Compound  Space group  Case  Theory  Remark  Result
BiSn3Ni3  Cm, #8  -  r2SCAN meta-GGA  -  density of states within about 0.4 eV of the Fermi level 0.430 states/eV per atom
Ti3C2F  P-4m2, #115  As at the C position, sublattice concentration 1/8  GGA-PBE  -  density of states within about 0.4 eV of the Fermi level 0.661 states/eV per atom
Ga2NiS4  -  neutral S vacancy (3-fold site) in a sheet, 28-site supercell  r2SCAN meta-GGA  -  density of states within about 0.4 eV of the Fermi level 0.198 states/eV per atom; spin polarisation near the Fermi level 61.82 %; net spin moment of the cell 7.046 μB; largest spin moment on one atom 1.240 μB
Ga2SrH2  P-3m1, #164  neutral Sr vacancy, 40-site supercell  GGA-PBEsol  -  density of states within about 0.4 eV of the Fermi level 0.147 states/eV per atom
Sn2In2Au5Ag7  I-42m, #121  -  DFT-LDA  -  density of states within about 0.4 eV of the Fermi level 0.305 states/eV per atom
Al6Co  I4/mmm, #139  Au at the Co position, sublattice concentration 1/5  DFT-LDA  -  density of states within about 0.4 eV of the Fermi level 0.436 states/eV per atom
SnAgSe2  R-3m, #166  Ti at the Sn position, 14.3% Ti substitution  DFT-LDA  -  density of states within about 0.4 eV of the Fermi level 0.286 states/eV per atom
In2AgCd5  I4/mmm, #139  -  r2SCAN meta-GGA  -  density of states within about 0.4 eV of the Fermi level 0.329 states/eV per atom
MgLi2(100) surface  Cmcm, #63  4.9 Å thick layer  GGA-PBE  -  density of states within about 0.4 eV of the Fermi level 0.569 states/eV per atom
MoSiC2  R3m, #160  In at the Si position, sublattice concentration 1/7  GGA-PBEsol  -  density of states within about 0.4 eV of the Fermi level 0.445 states/eV per atom
TiHf3N4  Pmmm, #47  Zr at the Hf position (site 1 of 2), sublattice concentration 1/12  GGA-PBEsol  -  density of states within about 0.4 eV of the Fermi level 0.329 states/eV per atom
AlB2-type ZrB2  P6/mmm  neutral Zr vacancy, 24-atom cell  GGA-PBEsol  -  density of states within about 0.4 eV of the Fermi level 0.189 states/eV per atom
Pt2GeSi  Pm, #6  -  rev-vdW-DF2  -  density of states within about 0.4 eV of the Fermi level 0.269 states/eV per atom
RuScP  P-62m, #189  S at the P position (next to 6 Ru and 3 Sc), 16.7% S substitution  GGA-PBEsol  -  density of states within about 0.4 eV of the Fermi level 0.432 states/eV per atom
NbWS4  -  neutral S vacancy (next to 2 Nb and 1 W) in a sheet, 36-atom cell  r2SCAN meta-GGA  -  density of states within about 0.4 eV of the Fermi level 0.416 states/eV per atom
B1 TaC  -  -  AM05  -  density of states within about 0.4 eV of the Fermi level 0.308 states/eV per atom
Co2NiPt2CuAl6  Pmm2  -  GGA-PBEsol  -  density of states within about 0.4 eV of the Fermi level 0.362 states/eV per atom; spin polarisation near the Fermi level 9.94 %; largest spin moment on one atom 0.598 μB; energy of mixing from Co2Ni3CuAl6 and Co2Pt3CuAl6 in the Pmm2 structure 3.180 meV/atom
Cu4KS3  P4/mmm, #123  neutral K vacancy, 32-site supercell  WC  -  density of states within about 0.4 eV of the Fermi level 0.539 states/eV per atom
HfSiTe  P4/nmm, #129  neutral Hf vacancy, 24-site supercell  PBE+D3(BJ)  -  density of states within about 0.4 eV of the Fermi level 0.383 states/eV per atom
Sn2Au3Ag3  P-6m2, #187  Bi at the Sn position (site 2 of 2), sublattice concentration 1/6  GGA-PBEsol  -  density of states within about 0.4 eV of the Fermi level 0.279 states/eV per atom
WP(10-10) surface  P6_3mc, #186  5.2 Å thick layer  GGA-PBEsol  -  density of states within about 0.4 eV of the Fermi level 0.577 states/eV per atom
GeSb2Te4  R-3m, #166  neutral Te-on-Ge antisite defect, 28-site supercell  GGA-PBE  doubtful: the average over energy may be far from the value at the Fermi level itself, and can even change the other way  density of states within about 0.4 eV of the Fermi level 0.489 states/eV per atom
Si4CGe3  R3m, #160  -  GFN1-xTB (tight binding)  -  density of states within about 0.4 eV of the Fermi level 0.147 states/eV per atom
Cd4CaBaSb4  P2/m, #10  -  RPBE  -  density of states within about 0.4 eV of the Fermi level 0.042 states/eV per atom